DFT results

compound	space group	theory	result
KPbBi2	P4/mmm	r2SCAN+rVV10	density 8.76 g/cm³; energy above competing phases 82 meV/atom; cohesive energy 2.47 eV/atom; states at Fermi level 0.45 per eV per atom
CsZnSb2	P21/c	HSE06	computed band gap 1.08 eV
Na₃Al₃(BO₃)₄	No. 219	r2SCAN	computed least direct gap 5.04 eV
Y3CdO	Pm-3m	r2SCAN	phonon-limited resistivity at 300 K along the best direction in r2SCAN 26.15 μΩ cm; ratio of the highest to the lowest resistivity by direction in r2SCAN 1; phonon-limited resistivity at 77 K by Ziman's formula in r2SCAN 3.58 μΩ cm; rise of the phonon-limited resistivity with temperature at 300 K in r2SCAN 0.38 % per K; Drude lifetime of the electrons at 300 K in r2SCAN 19.6 fs; plasma energy in r2SCAN 3.09 eV
BeGa₂O₄	No. 11	r2SCAN	density 4.49 g/cm³; energy above competing phases 55 meV/atom; cohesive energy 5.26 eV/atom
Ba₂RuH₆	No. 225	HSE06	computed least direct gap 3.46 eV
LiBeSi₂P	No. 156	HSE06	computed band gap 0.00 eV
ZrPdP	Pnma	PBEsol, at 300 K with vibrations	volume at 300 K with vibrations by PBEsol 15.66 Å³ per atom